GGA-PBEsol run on Al2Cu [I4/mcm, no. 140], random substitution of copper by palladium, 11.9 per 100 lattice sites, or 36% of the Cu sites finished: root-mean-square displacement of atoms from their ideal lattice positions = 0.06 angstrom, maximum principal strain relative to the perfect crystal at equal volume, in any cell, ±2 percentage points = 1.3 %
GGA-PBEsol run on Rh [Fm-3m, no. 225], random substitution of rhodium by tungsten, 2.9 per 100 lattice sites finished: root-mean-square displacement of atoms from their ideal lattice positions = 0.02 angstrom, maximum principal strain relative to the perfect crystal at equal volume, in any cell, ±2 percentage points = 0.1 %
GGA-PBEsol run on Cu [Fm-3m], randomly placed W atoms on Cu sites, 5.8 per 100 lattice sites finished: root-mean-square displacement of atoms from their ideal lattice positions = 0.05 angstrom, maximum principal strain relative to the perfect crystal at equal volume, in any cell, ±2 percentage points = 0.3 %
GGA-PBEsol run on Ru [P63/mmc, no. 194], random substitution of ruthenium by zinc, 6.2 per 100 lattice sites finished: root-mean-square displacement of atoms from their ideal lattice positions = 0.03 angstrom, maximum principal strain relative to the perfect crystal at equal volume, in any cell, ±2 percentage points = 0.3 %
GGA-PBEsol run on Si2Ti [Fddd, no. 70], random substitution of silicon by gallium, 2.9 per 100 lattice sites, or 4% of the Si sites finished: root-mean-square displacement of atoms from their ideal lattice positions = 0.03 angstrom, maximum principal strain relative to the perfect crystal at equal volume, in any cell, ±2 percentage points = 0.1 %